DFT results

With PET-OMat-S (machine-learned potential), we obtain for carbon at the nitrogen position (C_N) (next to 6 Al) in Al3Sc2YN6 in P-3m1 (1 in every 24 substituted) an energy of substitution of 3.68 eV.

With r2SCAN+rVV10, we obtain for VLaN2 in P3_1 a density of states N(E) averaged over approximately E_F ± 0.4 eV of 0.584 states/eV per atom.

With SevenNet-l3i5 (machine-learned potential), we obtain for CoTiSi4 in R-3m a formation energy per atom of -0.38 eV atom⁻¹.

With HSE06, we obtain for Ga substituting for Ge in Ba2IrPtGe in P4/nmm (25% Ga) a density of states N(E) averaged over approximately E_F ± 0.4 eV of 0.296 states/eV per atom.

Calculations on aluminum at the germanium position (Al_Ge) in Rh7Sc4Ge6 in Im-3m (1 in every 12 substituted) with PET-OMat-S (machine-learned potential) yield an energy of substitution of 0.07 eV.

With HSE06, we obtain for CdPb3SeTe3 in Amm2 a lattice parameter along the a axis of 4.433 Å, a lattice parameter b of 8.882 Å, a cell length c of 13.06 Å, a volumetric mass density of 7.725 g/cm^3, a mean nearest-neighbour distance of 2.974 Å and a separation of the closest pair of atoms of 2.724 Å.

Calculations on the (010) surface of UCdO4 in Cmmm (10.6 Å film) with CHGNet 0.3.0+D3(BJ) (machine-learned potential) yield a γ_surf of 0.43 J/m².

Calculations on sodium at the silicon position (Na_Si) in TaSi2 in P3_112 (1 in every 18 substituted) with PBEsol yield a density of states N(E) averaged over approximately E_F ± 0.4 eV of 0.300 states/eV per atom.

With LDA, we obtain for a neutral palladium monovacancy (V_Pd) in SnNiPdTi in F-43m (32-atom host supercell, chemical potentials taken from the elemental phases) (remark: doubtful: it includes the strain energy of another functional's geometry) a defect formation enthalpy ΔH_f of 1.16 eV.

Calculations on a (110)-oriented surface of Sn2Pb2SSe3 in P4mm (d_slab = 6.0 Å) with PBEsol yield a mean nearest-neighbour distance of 2.697 Å, a slab thickness between the outermost nuclei of 2.881 Å and a separation of the closest pair of atoms of 2.655 Å.

With r2SCAN, we obtain for a neutral gallium-on-magnesium antisite defect (Ga_Mg) (site 2 of 3) in GaCuMg6O8 in P4/mmm (periodic cell with 32 atoms) a density of states N(E) averaged over approximately E_F ± 0.4 eV of 0.081 states/eV per atom.

Calculations on a (010)-oriented surface of NbVO4 in C2/c (d_slab = 10.0 Å) with PBEsol yield a γ_surf of 0.49 J/m².

With PBEsol, we obtain for CuLuO3 in Pnma a Debye temperature (elastic) of 406.0 K.

With rev-vdW-DF2, we obtain for ReMo2S4Se2 in Cm a cell volume per atom of 18.6 Å^3/atom.

Calculations on a (101)-oriented surface of Ni4Pt5Fe4 in I4/m (d_slab = 10.3 Å) with PBEsol yield a magnetic moment of 1.27 μB per atom.

With PBEsol, we obtain for lead at the yttrium position (Pb_Y) in scheelite-type VYO4 (1 in every 8 substituted) an energy of substitution of 7.84 eV.